DFT results

monoclinic Cd<sub>2</sub>Sn<sub>3</sub>O<sub>8</sub> [C2/m]; DFT-PBEsol; electron band mass: 0.21 m_0
trigonal Mg<sub>3</sub>Mn<sub>3</sub>Se<sub>4</sub>Te<sub>2</sub> [P3m1]; DFT (LDA) (remark: not the ground state); calculated energy gap: 0.24 eV
rhombohedral In<sub>3</sub>Al<sub>4</sub>P<sub>4</sub>Sb<sub>3</sub> [R3m]; HSE12; mean atomic volume: 26.0 A^3/atom
VNb3C2N2 [P3m1]; SevenNet-0 (machine-learned potential); arithmetic mean of the Voigt and Reuss shear moduli: 106.9 GPa; VRH Young's modulus: 284.7 GPa; elastic tensor component C<sub>11</sub>: 421.4 GPa; elastic tensor component C<sub>12</sub>: 186.8 GPa; elastic tensor component C<sub>13</sub>: 180.6 GPa; elastic tensor component C<sub>33</sub>: 630.3 GPa
orthorhombic Hf<sub>6</sub>TeSe<sub>3</sub> [Amm2], +1.5% biaxial strain parallel to (001), zero out-of-plane strain; DFT (LDA); density of states within about 0.2 eV of the Fermi energy: 0.387 states/eV per atom
tetragonal Ba<sub>2</sub>TaO<sub>4</sub> [I4/mmm]; DFT-PBEsol; bulk elastic modulus: 129 GPa
La2GaAl [R3m]; HSE06+D3(BJ); bulk elastic modulus: 42 GPa
tetragonal TiVAl<sub>6</sub> [P4/mmm]; r2SCAN+SOC; mean atomic volume: 15.0 A^3/atom
cubic Ba<sub>2</sub>GaSbO<sub>6</sub> [Fm-3m]; r2SCAN+D3(BJ); enthalpy of formation: -2.49 eV atom⁻¹
VMn3In2C2 [P3m1]; DFT-r2SCAN; crystal density: 7.417 g cm⁻³; average nearest-neighbour interatomic distance: 2.232 angstrom; cell parameter a: 3.031 angstrom; length of lattice vector c: 13.21 angstrom; average In-site bond length (12 nearest neighbors): 2.960 angstrom
hexagonal Ba<sub>2</sub>LiAuAs<sub>2</sub> [P-6m2], +1% (10-10) biaxial strain; PET-OMat-S (machine-learned potential); elastic strain energy: 1.478 meV per atom; average in-plane stress (σ<sub>xx</sub> + σ<sub>yy</sub>)/2 (tensile > 0): 0.842 GPa
tetragonal HfAu<sub>2</sub>Mg [P4/mmm]; r2SCAN+SOC; density of states within about 0.2 eV of the Fermi energy: 0.647 states/eV per atom; mean carrier speed at the Fermi energy: 5.143 10⁵ m/s
MgCdZn3O5 [Imm2]; HISS; calculated lowest direct band-gap energy E<sub>dir</sub>: 3.113 eV; hole conductivity effective mass (directional harmonic mean): 0.971 m_0
monoclinic PbZn<sub>3</sub>TeSe<sub>3</sub> [Pm]; PET-MAD-S 1.6 (machine-learned potential); arithmetic mean of the Voigt and Reuss shear moduli: 15.00 GPa; VRH Young's modulus: 40.11 GPa; Poisson's ratio from the Hill-averaged bulk and shear moduli: 0.337; speed of sound (longitudinal, polycrystalline): 3.210 km/s; transverse wave speed c<sub>T</sub> in a polycrystalline solid: 1.592 km/s; Debye characteristic temperature from elastic data: 177.5 K
tetragonal Rb<sub>2</sub>Mg<sub>2</sub>PAs [P4mm]; mBEEF; electron band mass: 0.21 m_0
orthorhombic Ca<sub>2</sub>MnO<sub>3</sub> [Immm]; r2SCAN+rVV10; highest spin magnetic moment among all atomic sites: 4.395 μ_B